At the r2SCAN, of the electrons alone level, MgCN2 (magnesium cyanamide) (R-3m) shows a refractive index of 1.794 and a birefringence δ of 0.508. At the PBEsol+U, of the electrons alone, at long wavelengths level, CrKCl3 (C2/c) shows a refractive index of 2.078 and a birefringence δ of 0.179. At the r2SCAN, of the electrons alone, at long wavelengths level, Ra2LaBiO6 (R-3) shows a refractive index of 2.124 and a birefringence δ of 0.013. According to HSE06, of the electrons alone, at long wavelengths, Ta2Sr4O9 (P321) has a refractive index of 1.878 and a birefringence δ of 0.108. Measurements on TlI (Pm-3m) find a refractive index of 2.78 (CsCl type, at 589 nm, approximate). At the r2SCAN, of the electrons alone level, CsCl-type TlI (Pm-3m) shows a refractive index of 2.542 and a birefringence δ of 0.000. According to r2SCAN, of the electrons alone, at long wavelengths, CaCdF4 (P4/mmm) has a refractive index of 1.549 and a birefringence δ of 0.004. According to PBE+U, of the electrons alone, at long wavelengths, Mn3O(CN2)2 (P-3m1) has a refractive index of 2.146 and a birefringence δ of 0.555.